ferroelectric orthorhombic hafnia, Si$_{\mathrm{Hf}}$-F$_{\mathrm{O}}$ complex, charge 0, spin 1/2, on the O site with 3 Hf at a mean 2.10 Å, about C1 symmetry, nucleus: F with 2 Hf at 2.07 to 2.17 Å, part of the defect, 2.63 Å from the atom with the most spin
functional: HSE06
remark: this charge is never the stable one; the electron may be partly the host's own; in a test radical the isotropic part was over 25% off the all-electron value
¹⁹F hyperfine A-tensor eigenvalue with the smallest absolute value: 212 MHz
intermediate-magnitude principal value of the ¹⁹F hyperfine tensor: 213 MHz
principal fluorine-19 hyperfine coupling of greatest magnitude: 300 MHz
core-polarization contribution to the isotropic ¹⁹F hyperfine constant: -14.4 MHz

wurtzite gallium nitride, F$_{\mathrm{i}}$-Ca$_{\mathrm{Ga}}$ complex, charge -1, spin 1/2, about C1 symmetry, nucleus: F with 3 Ga at 2.00 to 2.19 Å, 1 Ca at 2.19 Å and 1 N at 2.25 Å, part of the defect, 2.25 Å from the atom with the most spin
functional: HSE06
remark: in a test radical the isotropic part was over 25% off the all-electron value
¹⁹F hyperfine A-tensor eigenvalue with the smallest absolute value: 2.36 MHz
intermediate-magnitude principal value of the ¹⁹F hyperfine tensor: 4.79 MHz
principal fluorine-19 hyperfine coupling of greatest magnitude: 231 MHz
core-polarization contribution to the isotropic ¹⁹F hyperfine constant: -49.1 MHz

sinoite (disilicon dinitride oxide), F$_{\mathrm{O}}$-Al$_{\mathrm{Si}}$ complex, charge -1, spin 1/2, about C1 symmetry, nucleus: F with 1 Al at 1.84 Å and 1 Si at 1.93 Å, part of the defect, 1.93 Å from the atom with the most spin
functional: HSE06
remark: this charge is never the stable one; in a test radical the isotropic part was over 25% off the all-electron value
¹⁹F hyperfine A-tensor eigenvalue with the smallest absolute value: 676 MHz
intermediate-magnitude principal value of the ¹⁹F hyperfine tensor: 686 MHz
principal fluorine-19 hyperfine coupling of greatest magnitude: 1407 MHz
core-polarization contribution to the isotropic ¹⁹F hyperfine constant: -155 MHz

4H-silicon carbide [P6$_3$mc], F$_{\mathrm{C}}$-As$_{\mathrm{Si}}$ complex, 4H polytype, charge +1, spin 1/2, on the hexagonal site of Si and the quasi-cubic site of C, about C1 symmetry, nucleus: F with 2 Si at 1.77 Å, part of the defect, 2.59 Å from the atom with the most spin
functional: HSE06
remark: in a test radical the isotropic part was over 25% off the all-electron value
¹⁹F hyperfine A-tensor eigenvalue with the smallest absolute value: 353 MHz
intermediate-magnitude principal value of the ¹⁹F hyperfine tensor: 365 MHz
principal fluorine-19 hyperfine coupling of greatest magnitude: 474 MHz
core-polarization contribution to the isotropic ¹⁹F hyperfine constant: -19.6 MHz